DFT results

| Crystal | Symmetry | Method | Result | experiment |
|---|---|---|---|---|
| monoclinic Sr4AsPClBr | P2/m | HSE06 | density 3.727 g/cm³; mean distance to the nearest neighbour 3.087 Å; lattice constant a 7.740 Å; lattice constant b 4.490 Å; lattice constant c 7.780 Å; β of the conventional cell 109.5 ° | - |
| tetragonal HfZrNb4Al8 | P4/mmm | r²SCAN | density 5.835 g/cm³; mean distance to the nearest neighbour 2.682 Å; lattice constant a 6.710 Å; lattice constant c 5.417 Å; mean distance from Zr to its 4 nearest neighbours 2.897 Å; mean distance from Hf to its 4 nearest neighbours 2.891 Å | - |
| monoclinic Ga5Al2N5As2 | Cm | r²SCAN | density 5.350 g/cm³; mean distance to the nearest neighbour 2.004 Å; lattice constant a 24.40 Å; lattice constant b 3.392 Å; lattice constant c 4.755 Å; β of the conventional cell 100.9 ° | - |
| monoclinic MgZnSnHgTe4 | C2 | PBEsol | density 5.472 g/cm³; mean distance to the nearest neighbour 2.743 Å; mean distance from Hg to its 4 nearest neighbours 2.832 Å; mean distance from Sn to its 4 nearest neighbours 3.051 Å | - |
| Hf7Ti5N16 | Pm | HSE06 | density 9.106 g/cm³; mean distance to the nearest neighbour 2.034 Å; lattice constant a 9.528 Å; lattice constant b 3.148 Å; lattice constant c 10.41 Å; β of the conventional cell 90.60 ° | - |
| monoclinic Ca2La2Pd2CuAg | Cm | r²SCAN | density 6.085 g/cm³; mean distance to the nearest neighbour 2.908 Å; lattice constant a 8.087 Å; lattice constant b 8.900 Å; lattice constant c 5.981 Å; β of the conventional cell 109.8 ° | - |
| Hg2Zn2S2TeSe | Cm | HSE06 | density 6.463 g/cm³; mean distance to the nearest neighbour 2.496 Å; lattice constant a 15.31 Å; lattice constant b 4.157 Å; lattice constant c 7.276 Å; β of the conventional cell 117.0 ° | - |
| orthorhombic Yb2CoNi3Si4 | C222 | PBEsol | density 8.049 g/cm³; mean distance to the nearest neighbour 2.404 Å; lattice constant a 5.461 Å; lattice constant b 9.624 Å; lattice constant c 5.445 Å; mean distance from Ni to its 4 nearest neighbours 2.271 Å | - |
| SrCuSb | P63/mmc | r²SCAN | density 5.787 g/cm³; mean distance to the nearest neighbour 2.877 Å; mean distance from Sb to its 3 nearest neighbours 2.603 Å | - |
| tetragonal tin dioxide (SnO2) | I4_1/amd | r²SCAN | density 2.898 g/cm³; mean distance to the nearest neighbour 1.914 Å; mean distance from Sn to its 4 nearest neighbours 1.914 Å | SnO2 (cassiterite, P42/mnm): density = 6.99 g/cm³ (pure material) |
| rhombohedral Ba2PbSc4O9 | R-3m | HSE06 | density 5.862 g/cm³; mean distance to the nearest neighbour 2.183 Å; lattice constant a 5.756 Å; lattice constant c 23.86 Å; mean distance from Ba to its 9 nearest neighbours 2.841 Å; mean distance from Pb to its 9 nearest neighbours 2.967 Å | - |
| orthorhombic Nb6Cr2Sn | Imm2 | r²SCAN | density 8.527 g/cm³; mean distance to the nearest neighbour 2.685 Å; lattice constant a 3.246 Å; lattice constant b 9.589 Å; lattice constant c 9.762 Å; mean distance from Nb to its 14 nearest neighbours 2.988 Å | - |